DFT results

crystal	case	method	remark	result
non-crystalline In–Ga–Zn oxide with [In]:[Ga]:[Zn] = 1:4:1	O atom (bonded to 2 In and 1 Ga; to 2 In and 2 Ga without the defect; 2.46 Å from the defect) at an O vacancy (charge +2; the missing O was bonded to 1 In and 2 Ga; nearest metals Ga at 1.7 Å, Ga at 2.1 Å, In at 2.8 Å, Zn at 3.0 Å and Ga at 3.4 Å)	LAK on r2SCAN geometries	such values missed their lab check; a learned potential made the glass	C_Q(¹⁷O) 3.93 MHz
non-crystalline In–Ga–Zn oxide with [In]:[Ga]:[Zn] = 1:3:2	O atom (bonded to 1 In, 2 Ga and 1 Zn; 3.05 Å from the defect) at an O vacancy holding one H (charge -1; as H on metal; the missing O was bonded to 1 In and 2 Ga; nearest metals Ga at 1.5 Å, Ga at 1.7 Å, In at 2.7 Å, Zn at 3.1 Å and In at 3.5 Å)	r2SCAN	such values missed their lab check; a learned potential made the glass; metals trap two of the electrons, and in HSE06 such forms are almost never as stable as charge +1; the sign means little, as η is near 1	C_Q(¹⁷O) 3.04 MHz; ηQ 0.92